- GaMn2Ti5 (I4/mmm): r2SCAN avg. spin mag. moment per Mn (own + induced) 0.68 Bohr magnetons
- Zr3Co2Zn9 (Immm): r2SCAN avg. spin mag. moment per Co (own + induced) 1.07 Bohr magnetons
- FeV3Zr2 (R-3m): r2SCAN avg. spin mag. moment per V (own + induced) 0.66 Bohr magnetons, avg. spin mag. moment per Fe (own + induced) 1.74 Bohr magnetons
- GaS5Sr2Ti (Cmc21): r2SCAN avg. spin mag. moment per Ti (own + induced) 1 Bohr magnetons
- Co2Ga3Y (Cmcm): r2SCAN (remark: The state that began with all its spins parallel has lost its moments, and lies 15 meV per spin above this order in r2SCAN, which is far less than parallel spins do in the model. So its spins don't follow the model, and none of these values can be relied on) avg. spin mag. moment per Co (own + induced) 0.66 Bohr magnetons
- Ga2Ni9V (P4/mmm): r2SCAN avg. spin mag. moment per V (own + induced) 0.15 Bohr magnetons
- Sc2FeCu (P4/mmm): r2SCAN avg. spin mag. moment per Fe (own + induced) 1.26 Bohr magnetons
- FeGaNbNi (I-4m2): r2SCAN (remark: With all its spins parallel, the crystal lies 26 meV per spin above this order in r2SCAN, which is far more than in the model. So its spins don't follow the model, and none of these values can be relied on) avg. spin mag. moment per Fe (own + induced) 3.38 Bohr magnetons
- CoGeSc (P4/nmm): r2SCAN (remark: The state that began with all its spins parallel has lost its moments, and lies 23 meV per spin above this order in r2SCAN, which is far less than parallel spins do in the model. So its spins don't follow the model, and none of these values can be relied on) avg. spin mag. moment per Co (own + induced) 0.67 Bohr magnetons
- Cu2Mn2O7 (C2/c): r2SCAN avg. spin mag. moment per Cu (own + induced) 0.74 Bohr magnetons, avg. spin mag. moment per Mn (own + induced) 1.57 Bohr magnetons
- ORh (P42/mmc): r2SCAN avg. spin mag. moment per Rh (own + induced) 0.20 Bohr magnetons
- CoIrLa2 (Amm2): r2SCAN avg. spin mag. moment per Co (own + induced) 0.88 Bohr magnetons
- YFeCoSi2 (I-4m2): r2SCAN avg. spin mag. moment per Fe (own + induced) 0.65 Bohr magnetons, avg. spin mag. moment per Co (own + induced) 0.41 Bohr magnetons
- Zr2MnAu (P4/mmm): r2SCAN avg. spin mag. moment per Mn (own + induced) 1.91 Bohr magnetons
- Fe2ScZr (Fm-3m): r2SCAN (remark: With all its spins parallel, the crystal lies 5.4 meV per spin above this order in r2SCAN, which is far more than in the model. So its spins don't follow the model, and none of these values can be relied on) avg. spin mag. moment per Fe (own + induced) 1.13 Bohr magnetons
- CoRuW (Ima2): r2SCAN avg. spin mag. moment per Co (own + induced) 0.54 Bohr magnetons
- CuEuGa3 (I4mm): r2SCAN+U avg. spin mag. moment per Eu (own + induced) 7.09 Bohr magnetons
- Mn7FeO10Cl3 (Fm-3m): r2SCAN avg. spin mag. moment per Fe (own + induced) 4.64 Bohr magnetons
- Co2NiInC (P4/mmm): r2SCAN (remark: With all its spins parallel, the crystal lies 31 meV per spin above this order in r2SCAN, which is far more than in the model. So its spins don't follow the model, and none of these values can be relied on) avg. spin mag. moment per Co (own + induced) 0.75 Bohr magnetons
- AlCo2Hf2 (Immm): r2SCAN (remark: The state that began with all its spins parallel has lost its moments, and lies 2.8 meV per spin above this order in r2SCAN, which is far less than parallel spins do in the model. So its spins don't follow the model, and none of these values can be relied on) avg. spin mag. moment per Co (own + induced) 0.23 Bohr magnetons
- Bi2TaTi4 (I4/mcm): r2SCAN avg. spin mag. moment per Ti (own + induced) 0.52 Bohr magnetons
- Fe2In3Zr3 (P-62m): r2SCAN avg. spin mag. moment per Fe (own + induced) 1.23 Bohr magnetons
- GaNiTi2 (P4/mmm): r2SCAN avg. spin mag. moment per Ni (own + induced) 0.23 Bohr magnetons
- TaNbCrMn (P4mm): r2SCAN avg. spin mag. moment per Cr (own + induced) 0.60 Bohr magnetons, avg. spin mag. moment per Mn (own + induced) 0.29 Bohr magnetons